formula; symmetry; system; theory; remark; result
silicon carbide (SiC); F-43m, no. 216; Ni_Si substitutional defect in the Si core of a pure-edge Lomer dislocation, Burgers vector 1/2⟨110⟩, line along ⟨110⟩, glide plane (001), core structure: 5/7 ring, one defect per 12.3 Å of line; r²SCAN; "not checked against measurements; the crystal between the cell's cores is strongly sheared"; "transition level above the bulk valence band (+1/0, at the core) 0.75 eV; transition level above the bulk valence band (0/-1, at the core) 1.11 eV; transition level above the bulk valence band (+2/+1, in the bulk) 0.03 eV; transition level above the bulk valence band (+1/0, in the bulk) 0.41 eV; transition level above the bulk valence band (0/-1, in the bulk) 0.86 eV"
indium(III) phosphide (InP); F-43m, no. 216; nickel on the indium site at the undissociated screw dislocation, Burgers vector 1/2⟨110⟩, line along ⟨110⟩, core structure: glide set, reconstructed with a double period, one defect per 16.7 Å of line; r²SCAN; not checked against measurements; "transition level above the bulk valence band (+1/0, at the core) 0.40 eV; transition level above the bulk valence band (0/-1, in the bulk) 0.40 eV"